We ran PET-OMat-S (machine-learned potential) on a neutral Mn-on-Ir antisite defect (site 2 of 2) in tetragonal Al2 Ir2 Mn1 Ni1 Ti2 [P$\bar{4}$m2] (32-atom supercell, referenced to the pure elements) and found that its formation energy is 1.7 eV.
We ran LDA on a neutral S-on-W antisite defect in monoclinic Mo1 S1 Se3 W1 [P2$_1$/m] (24-atom supercell, referenced to the pure elements) (remark: doubtful: it includes the strain energy of another functional's geometry) and found that its formation energy is 4.7 eV.
We ran LDA on a neutral Cs vacancy in double perovskite Cs2NaSbCl6 [Fm-3m] (30-atom cell, from the pure elements) (remark: doubtful: it includes the strain energy of another functional's geometry) and found that its formation energy is 5.1 eV.
We ran MACE-MPA-0 (machine-learned potential) on a neutral vacancy on the Co sublattice in tetragonal Co1 Pt1 W2 [I4/mmm] (36-atom supercell, referenced to the pure elements) and found that its formation energy is 2.3 eV.